DFT results

| Formula | Space group | Functional | Bulk modulus [GPa] | experimental value |
|---|---|---|---|---|
| Au6Cu | #166 | PET-MAD-S 1.6 (machine-learned potential) | 123 | - |
| ScInN2 | R-3m | DFT (PBEsol) | 195 | - |
| Ga2AlPAs2 | #156 | DFT (PBEsol) | 75 | - |
| ZrNb2Mn8Al | #156 | SevenNet-0 (machine-learned potential) | 180 | - |
| Li2AuNiO4 | #119 | MACE-MPA-0 (machine-learned potential) | 114 | - |
| NiRu3Al4 | #229 | PET-OMat-S (machine-learned potential) | 188 | - |
| ScTaPd2Sn2 | #160 | MACE-MPA-0 (machine-learned potential) | 120 | - |
| YCuAsP | #129 | PET-OMAD-S (machine-learned potential) | 104 | - |
| Ba | Im-3m | DFT (PBEsol) | 9 | bulk modulus = 9.6 GPa (bcc) |
| PdNiGeSi | #11 | SevenNet-0 (machine-learned potential) | 138 | - |
| Sc6AlInN8 | #3 | PET-OMAD-S (machine-learned potential) | 204 | - |
| Ga2CO | #160 | DFT (PBEsol) | 144 | - |
| Zr2TiN3 | #71 | PET-OMAD-S (machine-learned potential) | 242 | - |
| Ta | #229 | DFT (r2SCAN) | 202 | bulk modulus = 196.3 GPa (bcc, polycrystal, 298 K) |
| FeCo4 | #139 | SevenNet-0 (machine-learned potential) | 165 | - |
| TaNbBr5Cl3 | P1 | PBE+D3(BJ) | 16 | - |
| Al4AsP3 | #215 | PBE+D3(BJ) | 84 | - |
| YSc2N3 | P-3m1 | PET-OMat-S (machine-learned potential) | 177 | - |
| InGaSb2 | #5 | PET-MAD-S 1.6+D3(BJ) (machine-learned potential) | 46 | - |
| GaScO3 | #12 | SevenNet-l3i5 (machine-learned potential) | 144 | - |
| MgZnIn4O8 | #216 | DFT (PBEsol) | 146 | - |
| Ga3Al2PSb4 | Cm | PET-OMat-S (machine-learned potential) | 50 | - |
| SiC3 | P-4m2 | MEAM (force field) | 179 | - |
| PrCoMnSi2 | #119 | PET-OMat-S (machine-learned potential) | 108 | - |